DFT results

harmonic transition-state theory on optB88-vdW//rev-vdW-DF2 gives MoOCl4* → MoCl4* + O* on Mo(110) already carrying 23.2 × 10¹⁴ B adatoms/cm² (periodic surface cell of 1.12 square nanometres) (remark: the same calculation in rev-vdW-DF2 missed its lab check on clean surfaces' barriers; an earlier saddle may be higher; may be too fast, as any rise to the separated fragments isn't counted) a log10 of the reactive sticking probability at 300 °C of 0.0. harmonic transition-state theory on RPBE//rev-vdW-DF2 gives the cleavage of adsorbed SiI3N(C(CH3)(NCH3))(CH3) into surface-bound N,N'-dimethylacetamidinate and SiI3 on the silicon-terminated (011) face of MnP-type RhSi (axes chosen so that b < a < c) (Me-amd: N,N'-dimethylacetamidinate) (remark: only an estimate, as no saddle converged; a reactant or product has no intact minimum; further bonds break past the saddle) a log10 of the reactive sticking probability at 300 °C of -17.5. harmonic transition-state theory on rev-vdW-DF2 predicts that the decomposition of surface-bound RhCl(CO)2 to surface-bound Rh(CO)2 and Cl on Rh(111) already carrying 6.0 Cl adatoms per nm² (periodic surface cell of 1.01 square nanometres) (remark: this method missed its lab check on clean surfaces' barriers; any barrier to entering the layer is left out; no saddle, and the path may rise further; may be too fast, as any rise to the separated fragments isn't counted) has a log₁₀ of the reaction probability per gas-surface collision at 300 °C, without blocking by the layer of -4.5. harmonic transition-state theory on RPBE//rev-vdW-DF2 predicts that the reaction Si2H6* → 2 SiH3* on Si-terminated tetragonal MoSi2(112) precovered with 12.1 O per nm² (periodic surface cell of 1.24 square nanometres) (remark: the layer has a lower arrangement that the search missed; the surface itself rearranges; the layer rearranges into a lower form than its reference; may include a further rebuilding of the surface; only an estimate, as no saddle converged) has a log₁₀ of the reaction probability per gas-surface collision at 300 °C, without blocking by the layer of -29.1. harmonic transition-state theory on optB88-vdW//rev-vdW-DF2 gives O abstraction from HCOOH* to give CHOH* and O* on Ru(0001) bearing 1.3 PhEt per nm² (1.59 nm² cell, PhEt: ethylbenzene) (remark: the same calculation in rev-vdW-DF2 missed its lab check on clean surfaces' barriers; any barrier to entering the layer is left out) a log₁₀ of the reaction probability per gas-surface collision at 300 °C, without blocking by the layer of -2.5. harmonic transition-state theory on RPBE//rev-vdW-DF2 gives the reaction Cu(dmap)2* → Cu(dmap)* + dmap* on Al-terminated θ-CuAl2(001) precovered with 3.8 CH3 per nm² (1.83 nm² cell, dmap: 1-dimethylamino-2-propoxide) (remark: the saddle has no imaginary mode on a rigid slab; the surface itself rearranges; the layer rearranges into a higher form than its reference, and a lower one may exist; the search may have missed a lower arrangement of the layer; may be too fast, as any rise to the separated fragments isn't counted) a log₁₀ of the reaction probability per gas-surface collision at 300 °C, without blocking by the layer of 0.0. harmonic transition-state theory on RPBE//rev-vdW-DF2 predicts that HCl* → Cl* + H* on Cl-precovered Ir(111) (6.8 Cl atoms/nm²) (periodic surface cell of 1.03 square nanometres) (remark: any barrier to entering the layer is left out) has a log₁₀ of the reaction probability per gas-surface collision at 300 °C, without blocking by the layer of -6.0. harmonic transition-state theory on optB88-vdW//rev-vdW-DF2 predicts that the reaction Al(C2H5)3* → Al(C2H5)2* + C2H5* on Al/Ni-terminated NiAl(110) precovered with 4.3 CO per nm² (periodic surface cell of 0.94 square nanometres) (remark: the same calculation in rev-vdW-DF2 missed its lab check on clean surfaces' barriers; may be too fast, as any rise to the separated fragments isn't counted) has a log₁₀ of the reaction probability per gas-surface collision at 300 °C, without blocking by the layer of 0.0.